Simulation summary

In experiments on PbF2 (phase not stated), the static permittivity is 26.3 (298 K).
Task: estimate the r²SCAN result for cotunnite-type lead(II) fluoride.
Answer: total (electronic + ionic) dielectric constant 39.9